DFT results

bare Cu(111), H2 adsorbed on a full inhibitor layer of 3-hexyne (bound by hexyne → C6H9* + ½ H2; 2.7 per nm²), 1.48 nm² cell by r²SCAN+rVV10 => nearest-neighbor distance from the molecule's H to surface Cu 2.96 Å, net Bader charge of the adsorbed molecule -0.02 e
Cu2O(100) with 5.6 bridging OH per nm² (a model of copper's native oxide), carrying the product of Ru(tmm)(CO)3 → Ru(tmm)(CO)2* + CO, H2 adsorbed, 1.43 nm² cell by r²SCAN+rVV10 (remark: the precursor's own reaction is doubtful) => nearest-neighbor distance from the molecule's H to surface Cu 2.93 Å, net Bader charge of the adsorbed molecule 0.00 e